DFT results

1. Cs<sub>4</sub>ZnH<sub>6</sub> in Cm: r2SCAN+SOC r2SCAN gap with the coupling 3.24 eV
2. Y2Se2S in Immm: r2SCAN+SOC r2SCAN gap with the coupling 1.36 eV
3. AlIrF<sub>6</sub> in R-3: r2SCAN+SOC r2SCAN gap with the coupling 2.55 eV
4. CaMg4S5 in C2/m: r2SCAN+SOC r2SCAN gap with the coupling 3.69 eV
5. CsKNbSe2S in C2/m: r2SCAN+SOC r2SCAN gap with the coupling 1.06 eV
6. Fr<sub>2</sub>CuInCl<sub>6</sub> in Fm-3m: r2SCAN+SOC r2SCAN gap with the coupling 0.07 eV
7. CaLa<sub>2</sub>H<sub>8</sub> in Immm: r2SCAN+SOC r2SCAN gap with the coupling 1.66 eV
8. K2NaLuF6 in Fm-3m: r2SCAN+SOC r2SCAN gap with the coupling 5.48 eV
9. LiScNiPb in F-43m: r2SCAN+SOC r2SCAN gap with the coupling 0.44 eV
10. C8H4F3N in P21/c: r2SCAN+SOC r2SCAN gap with the coupling 4.01 eV
11. C<sub>20</sub>H<sub>20</sub>N<sub>4</sub> in P-1: r2SCAN+SOC r2SCAN gap with the coupling 2.88 eV
12. C<sub>12</sub>H<sub>19</sub>NOZn in P-1: r2SCAN+SOC r2SCAN gap with the coupling 2.54 eV
13. NaBrF4 in I4/mcm: r2SCAN+SOC r2SCAN gap with the coupling 3.51 eV
14. C<sub>44</sub>H<sub>22</sub>F<sub>4</sub>N<sub>4</sub> in P-1: r2SCAN+SOC r2SCAN gap with the coupling 0.52 eV
15. LiThBiS in P4/nmm: r2SCAN+SOC r2SCAN gap with the coupling 0.00 eV
16. WO2(SeO3) in Cc: r2SCAN+SOC r2SCAN gap with the coupling 2.75 eV